With r2SCAN, we obtain for the ordered Zr0.25Ti0.75N (100) surface in I4/mmm, #139 (6.5 Å thick film) an average nearest-neighbor distance ⟨dNN⟩ of 2.078 Å, a separation of the film's two opposite outermost atomic planes of 4.533 Å and a minimum distance between any two atoms of 2.005 Å.

Calculations on the SnAuCa4N2 (010) surface in Amm2, #38 (7.0 Å thick film) with r2SCAN yield an average nearest-neighbor distance ⟨dNN⟩ of 2.378 Å, a separation of the film's two opposite outermost atomic planes of 5.649 Å and a minimum distance between any two atoms of 2.159 Å.

Calculations on the (010) surface of WSi3C4 in Cm (4.6 Å film) with r2SCAN yield an average nearest-neighbor distance ⟨dNN⟩ of 1.840 Å, a separation of the film's two opposite outermost atomic planes of 3.265 Å and a minimum distance between any two atoms of 1.777 Å.

Calculations on the Pd2Te3 (10-10) surface in R-3, #148 (8.1 Å thick film) with r2SCAN yield an average nearest-neighbor distance ⟨dNN⟩ of 2.620 Å, a separation of the film's two opposite outermost atomic planes of 6.510 Å and a minimum distance between any two atoms of 2.569 Å.

With r2SCAN, we obtain for the (001) surface of V3CrMn in Cmcm (8.1 Å film) an average nearest-neighbor distance ⟨dNN⟩ of 2.394 Å, a separation of the film's two opposite outermost atomic planes of 6.055 Å and a minimum distance between any two atoms of 2.342 Å.

Calculations on the Pd4HfMg3 (110) surface in P4/mmm, #123 (4.6 Å thick film) with r2SCAN yield an average nearest-neighbor distance ⟨dNN⟩ of 2.640 Å, a separation of the film's two opposite outermost atomic planes of 2.509 Å and a minimum distance between any two atoms of 2.624 Å.

With PBEsol, we obtain for the (101) surface of Co2Fe in I4/mcm (5.1 Å film) an average nearest-neighbor distance ⟨dNN⟩ of 2.291 Å, a separation of the film's two opposite outermost atomic planes of 4.043 Å and a minimum distance between any two atoms of 2.270 Å.

With r2SCAN, we obtain for the InRh3Mg2 (010) surface in Cmmm, #65 (13.2 Å thick film) an average nearest-neighbor distance ⟨dNN⟩ of 2.688 Å, a separation of the film's two opposite outermost atomic planes of 11.21 Å and a minimum distance between any two atoms of 2.669 Å.

Calculations on the InRu4Hf5 (101) surface in P4/mmm, #123 (9.4 Å thick film) with r2SCAN yield an average nearest-neighbor distance ⟨dNN⟩ of 2.692 Å, a separation of the film's two opposite outermost atomic planes of 8.428 Å and a minimum distance between any two atoms of 2.515 Å.

Calculations on a thin (001)-oriented layer of Ni2Co (t_film ≈ 12 Å, surface ∥ parent {111}_cubic, outermost Ni → Pt) with PBEsol yield an average nearest-neighbor distance ⟨dNN⟩ of 2.433 Å, a distance between the outermost atomic planes of 10.39 Å and a first-neighbor distance from a substitutional site to the film's host atoms of 2.447 Å.

With r2SCAN, we obtain for the HfSc2Ge2 (100) surface in P4/mbm, #127 (7.1 Å thick film) an average nearest-neighbor distance ⟨dNN⟩ of 2.681 Å, a separation of the film's two opposite outermost atomic planes of 5.811 Å and a minimum distance between any two atoms of 2.545 Å.

With r2SCAN, we obtain for the ZnCo2ScGe2 (11-20) surface in P-3m1, #164 (5.9 Å thick film) an average nearest-neighbor distance ⟨dNN⟩ of 2.417 Å, a separation of the film's two opposite outermost atomic planes of 4.319 Å and a minimum distance between any two atoms of 2.313 Å.